When a film of gallium phosphide (110) (F4̄3m) on thorium dioxide (110) (Fm3̄m), lattice match 4 is calculated with r2SCAN+rVV10 with HSE06 band edges, the valence-band edge of GaP above that of ThO₂ is 2.06 eV and the conduction-band edge of GaP above that of ThO₂ is -1.76 eV.
We ran r2SCAN+rVV10 with HSE06 band edges on a film of RbPrSe₂ (101̄1) (R3̄m) on indium phosphide (110) (F4̄3m), lattice match 3 (remark: 4f levels left out) and found that its valence-band edge of RbPrSe₂ above that of InP is -0.634 eV and its conduction-band edge of RbPrSe₂ above that of InP is 0.498 eV.
When Fm-3m SnTe(110) on I-42d ZnSiAs2(110) is calculated with r2SCAN+rVV10 with HSE06 band edges, the valence-band edge of SnTe above that of ZnSiAs₂ is 0.591 eV and the conduction-band edge of SnTe above that of ZnSiAs₂ is -0.848 eV.
We ran r2SCAN+rVV10 with HSE06 band edges on a film of SrCaSn (100) (Pnma) on strontium selenide (100) (Fm3̄m) and found that its valence-band edge of SrCaSn above that of SrSe is 2.67 eV and its conduction-band edge of SrCaSn above that of SrSe is 0.350 eV.
We ran r2SCAN+rVV10 with HSE06 band edges on a film of magnesium oxide (100) (Fm3̄m) on barium fluoride (110) (Fm3̄m) and found that its valence-band edge of MgO above that of BaF₂ is 3.58 eV and its conduction-band edge of MgO above that of BaF₂ is 1.44 eV.
When a film of Ag₂SiS₃ (001) (P2₁/c) on RuGe (100) (P2₁3) is calculated with r2SCAN+rVV10 with HSE06 band edges, the valence-band edge of Ag₂SiS₃ above that of RuGe is -0.570 eV and the conduction-band edge of Ag₂SiS₃ above that of RuGe is 1.39 eV.
We ran r2SCAN+rVV10 with HSE06 band edges on a film of calcium telluride (100) (Fm3̄m) on silicon (100) (Fd3̄m), lattice match 2 and found that its valence-band edge of CaTe above that of Si is -0.688 eV and its conduction-band edge of CaTe above that of Si is 0.220 eV.
We ran r2SCAN+rVV10 with HSE06 band edges on a film of indium antimonide (110) (F4̄3m) on strontium carbonate (001) (Pnma) and found that its valence-band edge of InSb above that of SrCO₃ is 1.67 eV and its conduction-band edge of InSb above that of SrCO₃ is -4.64 eV.